{"compound": "gaseous GaEtCl2", "system": "name: dichloro(ethyl)gallium", "method": "G0W0@ωB97X-D3(BJ)//ωB97X-D3(BJ)", "remark": "not checked against measurements", "EB of occupied level 2 (numbered from the HOMO, degenerate levels grouped) [eV]": 11.5, "EB of occupied level 3 (numbered from the HOMO, degenerate levels grouped) [eV]": 11.7, "EB of occupied level 4 (numbered from the HOMO, degenerate levels grouped) [eV]": 12.3, "EB of occupied level 5 (numbered from the HOMO, degenerate levels grouped) [eV]": 12.8, "EB of occupied level 6 (numbered from the HOMO, degenerate levels grouped) [eV]": 13.3, "EB of occupied level 7 (numbered from the HOMO, degenerate levels grouped) [eV]": 13.8}